Computed values

We ran r2SCAN+rVV10 on RuIr3Ni2Si3 [P3m1] (-3% uniaxial strain along [0001], other dimensions held) and found that its near-Fermi-level density of states (DOS, window half-width ≈ 0.2 eV) is 0.633 states/eV per atom.